| Compound | Case | Functional | Remark | Result |
|---|---|---|---|---|
| non-crystalline Ga-Zn oxide of metal composition Ga:Zn = 1:5 | O atom (bonded to 1 Ga and 3 Zn; 2.99 Å from the defect) at an O vacancy (charge +2; the missing O was bonded to 1 Ga and 2 Zn; nearest metals Zn at 2.2 Å, Zn at 2.3 Å, Ga at 2.7 Å, Ga at 3.1 Å and Zn at 3.3 Å) | DFT-r2SCAN | such values missed their lab check; a learned potential made the glass; includes a lasting rearrangement of the glass; the sign means little, as η is near 1 | nuclear quadrupole coupling constant C_Q of ¹⁷O 3.24 MHz; asymmetry η_Q of the quadrupole coupling tensor 0.92 |
| amorphous In-Ga-Zn oxide (In:Ga:Zn = 1:4:1) | O atom (bonded to 2 Ga and 1 Zn at 1.83 to 1.97 Å), defect-free, quenched sample 4 | HSE06 on r²SCAN geometries | such values missed their lab check; a learned potential made the glass | nuclear quadrupole coupling constant C_Q of ¹⁷O 3.90 MHz |
| non-crystalline In-Zn oxide of metal composition In:Zn = 5:1 | O atom (bonded to 3 In; to 4 In without the defect; 1.87 Å from the defect) at interstitial H (charge +1; as a hydroxyl; nearest metals In at 2.6 Å, In at 2.7 Å, In at 2.7 Å, In at 2.8 Å and In at 2.8 Å) | LAK on r²SCAN geometries | such values missed their lab check; a learned potential made the glass | nuclear quadrupole coupling constant C_Q of ¹⁷O 3.82 MHz |
| non-crystalline Ga-Zn oxide of metal composition Ga:Zn = 2:1 | O atom (bonded to 2 Ga and 2 Zn at 1.85 to 2.11 Å), defect-free, melt-quenched sample 7 | DFT-r2SCAN | such values missed their lab check; a learned potential made the glass | nuclear quadrupole coupling constant C_Q of ¹⁷O 3.17 MHz; asymmetry η_Q of the quadrupole coupling tensor 0.78 |